When Cs2Ga2AsPO (Cm) is calculated with r2SCAN, the mass density is 4.814 g cm⁻³, the mean nearest-neighbour (NN) spacing is 2.436 angstrom, the a-axis length is 12.23 angstrom, the lattice constant b is 4.049 angstrom, the c is 8.508 angstrom and the β (conventional cell) is 120.4 deg.

When hcp cobalt(0001) surface (P63/mmc, #194) (17.9 Å film) is calculated with PBEsol, the density of states within about 0.2 eV of the Fermi energy is 0.868 states/eV per atom, the spin polarization around the Fermi energy is -63.69 %, the largest on-site spin moment is 1.682 μ_B, the E_MCA (positive: easy axis, negative: easy plane) is 0.021 meV/atom, the magnetocrystalline anisotropy energy per unit film area (positive for an easy axis) is 0.582 mJ/m² and the orbital moment of the most magnetic element is 0.071 μ_B.

When AuKCl2(100) surface (C2/m, #12) (12.2 Å film) is calculated with LDA, the IP is 6.3 eV.

We ran HSE06 on AlMo2Ti3(101) surface (P4/mmm, #123) (12.1 Å film) and found that its density of states within about 0.2 eV of the Fermi energy is 0.701 states/eV per atom.

When Cu4Pt(001) surface (I4/m, #87) (7.4 Å film) is calculated with r2SCAN, the density of states within about 0.2 eV of the Fermi energy is 0.320 states/eV per atom.

We ran PBEsol on a neutral missing tungsten atom (v(W)) in ordered W0.25Mo0.75 (P2/m, #10) (32-atom cell) and found that its density of states within about 0.4 eV of the Fermi energy is 0.601 states/eV per atom.

We ran r2SCAN on PbCs2Cl2At2 (I4/mmm, #139) and found that its reciprocal of the direction-averaged inverse hole effective mass is 0.843 m_0.

When neutral antisite aluminum on the nickel sublattice (Al(Ni)) in Al12Ni (Im-3, #204) (52-atom cell) is calculated with HISS, the density of states within about 0.4 eV of the Fermi energy is 0.304 states/eV per atom.

We ran HSE06 on Ga4In8Sb9P3 (Fmm2, #42) and found that its reciprocal of the direction-averaged inverse hole effective mass is 0.076 m_0.

We ran OFR2 on Al4GaIr(010) surface (I41/amd, #141) (10.5 Å film) and found that its workfunction is 4.5 eV.

When IrKS2 (R-3m, #166) is calculated with r2SCAN, the reciprocal of the direction-averaged inverse hole effective mass is 0.897 m_0.

When nickel substituting for cobalt (Ni(Co)) in Heusler AlCo2Ti (1 in 16) is calculated with PBEsol, the a-axis length is 5.766 angstrom, the avg. dopant–NN distance (8 neighbors) is 2.504 angstrom and the relative change in volume per atom is 0.189 %.

When cobalt substituting for zinc (Co(Zn)) (site 2 of 2) in 4H-zinc sulfide (P63mc, #186) (1 in 16) is calculated with r²SCAN+rVV10, the energy of substitution is 1.1 eV.

When MoAgLiO4 (I-4, #82) is calculated with r²SCAN+rVV10, the average electron effective mass is 0.90 m_0.

When ZrRb2BrCl5 (I4mm, #107) is calculated with r2SCAN (remark: doubtful), the average electron effective mass is 1.86 m_0.

We ran AM05 on RuTiBa2O6 (Fm-3m, #225) and found that its density of states within about 0.4 eV of the Fermi energy is 0.331 states/eV per atom, its spin polarization around the Fermi energy is -28.00 % and its largest on-site spin moment is 1.317 μ_B.